Calculated properties

When the Ga_{Al} defect in A15 AlV₃ (12.5% Ga doping) is calculated with GGA-PBEsol (remark: doubtful), the density of states within about 0.4 eV of the Fermi energy is 1.464 states/eV per atom, the DOS spin polarization near E_F is -4.76 % and the total magnetization of the cell is 5.725 μ_B.
We ran r2SCAN+D3(BJ) on the (112̄0) face of Cd₂AsCl in P3m1, No. 156 (4.4-Å-thick slab) (remark: doubtful: it includes the strain energy of another functional's geometry) and found that its specific surface energy is 0.3 J/m^2.
When the O_{N} defect (next to 2 Ge and 1 Si) in ordered Ge₁.₅Si₁.₅N₄ in P6̄, No. 174 (sublattice concentration 1/16) is calculated with GGA-PBEsol, the ΔE_sub is 0.0 eV.
When the Si_{As} defect (site 2 of 3) in AlGa₂In₃As₆ in P4̄m2, No. 115 (sublattice concentration 1/12) is calculated with GGA-PBEsol, the ΔE_sub is 1.3 eV.